Task: estimate the r²SCANh result for Ni on the Ag site in monoclinic Cd2AgCCl (#6) (1 in 6).
Answer: computed widest gap near the Fermi level 1.062 eV, computed gap between filled and empty levels 1.062 eV, net spin moment of the cell 1 μB and largest spin moment on one atom 0.875 μB

Task: estimate the PBEsol result for the (111) facet of fluorite-type In2Pt (11.0 Å film).
Answer: surface energy 0.89 J/m²

Task: estimate the PBEsol result for the (010) facet of orthorhombic NiPdCoFe3 (#38) (7.1 Å film).
Answer: net magnetic moment 1.83 μB per atom

Q: What does PET-OMat-S (machine-learned potential) give for tetragonal Mo2W3Ge4Si6 (#107)?
A: The formation energy is -0.22 eV per atom.